Calculations on a neutral Te vacancy (site 2 of 3) in Pt₃PdTe₈ (space group C2/m) (36-site supercell) with HSE06 yield a density of states N(E) averaged over approximately E_F ± 0.4 eV of 0.332 states/eV per atom.
With TM, we obtain for Ce₂Si₇ (space group Cmmm) a density of states N(E) averaged over approximately E_F ± 0.2 eV of 0.850 states/eV per atom.
Calculations on the (010) surface plane of CaAgGe₂ (space group Pnma) (10.8 Å thick) with r²SCAN+SOC yield a density of states N(E) averaged over approximately E_F ± 0.2 eV of 0.367 states/eV per atom.
With r²SCAN+rVV10, we obtain for a substitutional W impurity at the Mo site (site 1 of 3) in ordered MoS₀.₅Te₁.₅ (space group P6̄m2) (1 of 12 replaced) a unit-cell edge length a of 3.441 angstrom, an average bond length at the dopant site (6 nearest neighbors) of 2.458 angstrom and an atomic volume change ΔΩ/Ω_0 of -0.003 %.
Calculations on ordered CdS₀.₈Se₀.₂ (space group I4̄) with r²SCAN yield a unit-cell edge length a of 9.372 angstrom and a cell length c of 5.929 angstrom.
With MACE-MPA-0 (machine-learned potential), we obtain for YBiC3N6 (space group R3c) an average volume per atom of 17 Å^3/atom.
With PET-OMAD-S (machine-learned potential), we obtain for the (010) surface plane of Hf₃Ti₂In (space group Cmmm) (6.6 Å thick) a surface energy of 2.0 J/m^2.
With vdW-DF2, we obtain for a substitutional Au impurity at the Co site in cubic Laves phase TiCo₂ (1 of 16 replaced) (remark: doubtful) a total spin magnetic moment of the cell of 0.154 μB.
With SevenNet-0 (machine-learned potential), we obtain for Ba₂TaO₄ (space group I4/mmm) a bulk modulus B of 80 GPa.
With revTPSS, we obtain for Al₃InNPAs₂ (space group Pmm2) (remark: doubtful: it includes the strain energy of another functional's geometry) an E_form of -0.4 eV per atom.
With r²SCAN, we obtain for the (101̄0) surface plane of CaZnSn (space group P6₃mc) (4.0 Å thick) a work function of 3.5 eV.
Calculations on Co substituting for Ir in SrIrNi (space group Imma) (1 in 12) with r²SCAN yield a density of states N(E) averaged over approximately E_F ± 0.4 eV of 0.691 states/eV per atom, a spin polarization ratio near the Fermi energy of -23.70 %, a total spin magnetic moment of the cell of 5.618 μB and a largest single-site spin moment (m_max) of 1.890 μB.
Calculations on a substitutional Cd impurity at the Au site (site 3 of 4) in Au₄In₃Sb₃ (space group P3m1) (25% Cd doping) with OFR2 yield a density of states N(E) averaged over approximately E_F ± 0.4 eV of 0.423 states/eV per atom.
With MACE-MPA-0 (machine-learned potential), we obtain for the (100) surface plane of Pd₆SnTe₂ (space group I4mm) (8.0 Å thick) a surface energy of 0.8 J/m^2.
Calculations on the (100) surface plane of InGa₂Sn (space group P4/nmm) (7.4 Å thick) with PBEsol yield a surface energy of 0.4 J/m^2.
Calculations on Ge at a substitutional site in fcc palladium (1 of 27 replaced) with r²SCAN yield a unit-cell edge length a of 3.904 angstrom, an average bond length at the dopant site (12 nearest neighbors) of 2.735 angstrom and an atomic volume change ΔΩ/Ω_0 of -0.206 %.